Simulation summary

transition-state theory on ωB97M-V//r2SCAN+rVV10 gives the reaction OctSH → C8H17S* + H* (by S-H scission, opening one of the surface's Si-O bonds; OctSH = 1-octanethiol) on a-SiO2 with a surface OH coverage of 4.1 per nm² (at a gas pressure of 10 Pa, in a 2.90 nm² simulation cell) (remark: r2SCAN+rVV10 missed its lab check on sticking probabilities; a lower path may exist; one patch of a glass that a learned potential made; the product can fall back, so it assumes a further step that takes 1 s; the slab has a lower form; with estimated vibrations) a log10 of the net rate per site in s⁻¹, ignoring competing reactions (150 °C) of -13.6, a log10 of the net rate per site in s⁻¹, ignoring competing reactions (250 °C) of -12.3, a log10 of the net rate per site in s⁻¹, ignoring competing reactions (350 °C) of -12.7 and a log10 of the net rate per site in s⁻¹, ignoring competing reactions (450 °C) of -13.1.